r2SCAN predicts that KNa3Cu4S4 (No. 12) (remark: doubtful) has a directionally averaged hole effective mass (harmonic mean) of 0.299 mₑ.

PBEsol gives Ta3VO10 (No. 1) a directionally averaged hole effective mass (harmonic mean) of 4.190 mₑ and an alloy formation enthalpy from the C2/c parent compounds Ta2O5 and V2O5 of 17.75 meV per atom.

TASK gives Ag4B4TeSSe6 (No. 1) (remark: doubtful) a directionally averaged hole effective mass (harmonic mean) of 0.434 mₑ.

PBEsol gives Mg2Zn3S2Te3 (No. 160) a directionally averaged hole effective mass (harmonic mean) of 0.277 mₑ.

mTASK gives Cd4As5P3 (No. 1) (remark: doubtful) a directionally averaged hole effective mass (harmonic mean) of 0.608 mₑ.

SG4 predicts that CdZn2S2Te (No. 156) (remark: doubtful: the gap is so narrow that the bands may be inverted) has a directionally averaged hole effective mass (harmonic mean) of 0.187 mₑ.

HSE12s gives RbBaBr3 (No. 59) (remark: doubtful) a directionally averaged hole effective mass (harmonic mean) of 2.940 mₑ.

HSE06 gives Sr6As2PAt3 (No. 12) a directionally averaged hole effective mass (harmonic mean) of 0.611 mₑ and an alloy formation enthalpy from the R-3m parent compounds Sr2PAt and Sr2AsAt of 0.470 meV per atom.